First-principles data

crystal  space group  system  functional  remark  result
monoclinic Ba4Zn2PNAs2  Pm, #6  -0.5% biaxial strain in the (001) plane  evGW0@PBEsol  -  computed minimum direct band gap 1.111 eV
hexagonal LaFe2Si  P6_3/mmc, #194  -  HSE06  doubtful: the cell isn't fully relaxed  ΔH_f -0.2 eV/atom
orthorhombic Mn5Ni  Amm2, #38  +3% uniaxial strain along [010]  r²SCAN  -  lattice constant a 3.916 angstrom; cell parameter along the b axis 2.523 angstrom; lattice constant c 12.73 angstrom; density 8.807 g/cm³; avg. NN distance r_NN 2.414 angstrom; minimum first-shell distance around Mn 2.402 angstrom
orthorhombic H4Hg2P2BrCl  Pmm2, #25  -  r²SCAN+D3(BJ)  -  density 4.805 g/cm³; avg. NN distance r_NN 1.840 angstrom; lattice constant a 4.487 angstrom; cell parameter along the b axis 7.515 angstrom; lattice constant c 5.971 angstrom; P-site bond length averaged over the 2 nearest neighbours 1.407 angstrom
tetragonal NpRu2Ge2  I4/mmm, #139  -  LDA  -  ΔH_f -0.2 eV/atom
tetragonal LiTaPt2  P4/mmm, #123  -  LDA  -  cell volume per atom 14 Å^3/atom
monoclinic Ag5Ga3  C2/m, #12  -  HSE06  -  cell volume per atom 17 Å^3/atom
tetragonal PbTaNO2  P4mm, #99  -  PBEsol  -  computed band gap E_g 0.8 eV
orthorhombic Ag3Sn5  Pmmm, #47  -  PBEsol  -  G_VRH 12.66 GPa; polycrystalline Young's modulus (Hill) 35.79 GPa; VRH Poisson's ratio 0.413; longitudinal sound velocity v_l (polycrystalline) 3.181 km/s; polycrystalline transverse sound velocity 1.222 km/s; θ_D from the mean sound velocity 146.3 K
trigonal SnSiO4  P312, #149  P312 order with 88% unlike pairs  HSE06  -  total energy with respect to the P63-ordered phase -0.889 meV per atom
α-N  Pa-3  started as P213  LAK  doubtful: it includes the strain energy of another functional's geometry  ΔE relative to R-3c -0.45 meV per atom
Sr2IrGe  R3m  -  MACE-MPA-0 (machine-learned potential)  -  bulk modulus B 29 GPa